Calculated properties

[HSE06 hybrid DFT] Lu₂NbSe₈Ta (No. 3) (remark: doubtful: the cell and its end members may not have kept one structure): energy of mixing from LuTaSe4 and LuNbSe4 in the P2/c structure = 0.125 meV/atom